HfTiTa4Nb2C8 in P-1 by SevenNet-l3i5 (machine-learned potential) => transverse speed of sound in a polycrystal 3.849 km/s, elastic Debye temperature 567.1 K
rock-salt ZrN (001) surface, 9.1 Å thick film by DFT (PBE) (remark: doubtful: it includes the strain energy of another functional's geometry) => surface energy 1.39 J/m2
ordered Ge0.25Si0.75 (11-20) surface in R3m, H-terminated 3.9 Å slab by HSE06@PBE => calculated smallest direct gap 2.852 eV
GeSiN2O (010) surface in Cm, 8.9 Å thick film by DFT (PBEsol) => mean distance to the nearest neighbour 1.691 Å, distance between the film's outermost nuclei 8.566 Å, shortest distance between two atoms 1.625 Å
Co3Ag3Sb2 in P4mm by DFT (PBEsol) => density of states within about 0.4 eV of the Fermi level 0.883 states/eV per atom, spin polarisation near the Fermi level -45.76 %, largest spin moment on one atom 1.605 μB
perovskite BaZrS3 in Pnma, neutral point defect V(S) (next to 1 Zr), supercell of 40 atoms by DFT (PBEsol) (remark: doubtful: the moment doesn't fit the electron count, so bands are partly filled on this k-mesh) => net spin moment of the cell 0.667 μB, largest spin moment on one atom 0.065 μB
Si3C in P-4m2, neutral point defect V(Si) (next to 4 Si), supercell of 32 atoms by DFT (PBE) => density of states within about 0.4 eV of the Fermi level 0.098 states/eV per atom
ZrVP in Pnma, (001) surface, 3.9 Å film by DFT-LDA => calculated band gap 0.00 eV
Sc2InAlN4 in Pmmm, neutral point defect V(In), supercell of 32 atoms by revPBE => calculated widest gap near the Fermi level 0.880 eV, calculated gap between filled and empty levels 0.000 eV
Al8AsP3Sb4 in I-4m2 by DFT (PBEsol) => mean electron effective mass 0.18 m_e
CoNiCu in P3m1 by PET-OMat-S (machine-learned potential) => elastic constant C44 62.96 GPa
ordered Ge0.375Si0.625 in Amm2, neutral point defect V(Ge) (site 1 of 2), supercell of 32 atoms by mBJ => calculated gap between filled and empty levels 0.000 eV
Al2CO in P-6m2, point defect Sn(Al) (next to 3 C and 2 O), substituted fraction x = 1/16 by DFT-LDA (remark: doubtful) => net spin moment of the cell 0.257 μB, largest spin moment on one atom 0.056 μB
GaAl4P4As (11-20) surface in R3m, 3.9 Å thick film by r2SCAN meta-GGA => mean distance to the nearest neighbour 2.296 Å, distance between the film's outermost nuclei 2.577 Å, shortest distance between two atoms 2.276 Å
NiAs-type NiBi in P63/mmc, (10-10) surface, 7.1 Å film by r2SCAN meta-GGA (remark: doubtful: it includes the strain energy of another functional's geometry) => surface energy 0.76 J/m2
RuNiGaAl (110) surface in P4mm, 4.2 Å thick film by DFT (PBEsol) => mean distance to the nearest neighbour 2.481 Å, distance between the film's outermost nuclei 2.350 Å, shortest distance between two atoms 2.444 Å
Hf2CSn MAX phase, point defect S(C), substituted fraction x = 1/8 by r2SCAN meta-GGA (remark: doubtful) => density of states within about 0.4 eV of the Fermi level 0.305 states/eV per atom
Na2TaNbO6 in R3 by MACE-MPA-0 (machine-learned potential) => bulk modulus 111 GPa
vulcanite (CuTe) in Pmmn, atomically thin sheet, thickness of 4 layers by r²SCAN+D4 => density of states within about 0.2 eV of the Fermi level 0.357 states/eV per atom
BiAsSe2Te in R3m, atomically thin sheet, 1L by PBE+D3(BJ) => mean distance to the nearest neighbour 2.799 Å, height between the outermost atoms 7.069 Å, lattice constant a 4.013 Å
ScTaO4 in I-4m2 by DFT (PBEsol) => lattice constant a 3.925 Å, lattice constant c 10.22 Å, density 6.117 g/cm³, mean distance to the nearest neighbour 1.991 Å, mean distance from Ta to its 6 nearest neighbours 1.984 Å
Co2Cu3 in Immm by MEAM (force field) => lowest optical phonon at the zone centre (negative if imaginary) 110.3 cm⁻¹
Y3Ag2AuMg3 in Amm2 by DFT (PBEsol) => volume 22.3 Å³/atom
TiNb2CN2 in Imm2 by PET-MAD-S 1.6 (machine-learned potential) => formation energy -1.26 eV/atom